First-principles data

CaH2 [Fm-3m] / DFT (PBEsol) / density: 1.813 g/cm³ / mean distance to the nearest neighbour: 2.322 Å / lattice constant a: 5.363 Å / mean distance from the H site to its 4 nearest neighbours: 2.322 Å [experiment: CaH2 (distorted PbCl2 type, Pnma): density = 1.9 g/cm³]
Li2 O1 Se1 Zn1 [P4/mmm], +2.4% uniaxial strain along [100], other dimensions held / DFT (PBE) / mean distance to the nearest neighbour: 2.179 Å / shortest distance from Li to its first shell of neighbours: 1.988 Å / longest distance from Li to its first shell of neighbours: 2.035 Å